First-principles data

HSE06@PBE gives ordered Al₀.₇₅In₀.₂₅N (P6₃mc) (+1% biaxial strain in the (0001) plane) a computed band gap of 3.8 eV.
LAK predicts that Zn₂As₂O₇ (zinc pyroarsenate) (C2/m) has a computed band gap of 2.5 eV.